DFT results

r2SCAN predicts that Be impurity in MoP (molybdenum phosphide) (P-6m2, No. 187) (rich limits set by the pure elements or spontaneous vacancies, ignoring other compounds) (remark: this method missed its lab check) has an activation energy for P-vacancy-mediated diffusion at equilibrium under Mo-rich conditions, referenced to the most stable site of 3.92 eV and a Q (V_P mechanism, equilibrium, P-rich, from the most stable site) of 5.77 eV.